Computed values

r2SCAN predicts that PmSnSbO6 [P-31c, No. 163] (remark: 4f levels left out) has an energy above the convex hull of 11 meV per atom, a volumetric mass density of 6.47 g/cm³ and an E_form (SOC) of -2.318 eV per atom.